DFT results

Task: estimate the harmonic transition-state theory on optB88-vdW//rev-vdW-DF2 result for the loss of one H atom from adsorbed CH3OH to the Mo(321) surface, leaving CH3O* and H*, at a fluorine precoverage of 10.8 atoms per nm² (in-plane cell area 1.11 nm²) (remark: the same calculation in rev-vdW-DF2 missed its lab check on clean surfaces' barriers; any barrier to entering the layer is left out).
Answer: log10 of the reaction probability per collision from the gas (300 °C, if the layer doesn't block it) -2.2

Q: What does harmonic transition-state theory on rev-vdW-DF2 give for the reaction H2O* → OH* + H* on Ru(10-15) precovered with 2.2 tmm per nm² (1.35 nm² cell, tmm: trimethylenemethane) (remark: this method missed its lab check on clean surfaces' barriers; the layer has a lower arrangement that the search missed; counts from the reactant's rearranged layer; the search may have missed a lower arrangement of the layer; any barrier to entering the layer is left out)?
A: The log10 of the reaction probability per collision from the gas (300 °C, if the layer doesn't block it) is -1.9.

Q: What does harmonic transition-state theory on r2SCAN+rVV10//rev-vdW-DF2 give for breakdown of Ir(CH2CHCH2)(CO)3* into Ir(CH2CHCH2)(CO)2* and CO* on an Ir(111) surface carrying a preadsorbed O layer of 7.4 atoms per nm² (in-plane cell area 1.61 nm²) (remark: the same calculation in rev-vdW-DF2 missed its lab check on clean surfaces' barriers; may be too fast, as any rise to the separated fragments isn't counted)?
A: The log10 of the reaction probability per collision from the gas (300 °C, if the layer doesn't block it) is 0.0.

Q: What does harmonic transition-state theory on RPBE//rev-vdW-DF2 give for HCHO* → HCO* + H* on Rh(111) already carrying 9.9 × 10¹⁴ CO/cm² (in-plane cell area 1.01 nm²) (remark: the barrier may be too high, as the path starts above the reactants' lowest state; any barrier to entering the layer is left out)?
A: The log10 of the reaction probability per collision from the gas (300 °C, if the layer doesn't block it) is -12.9.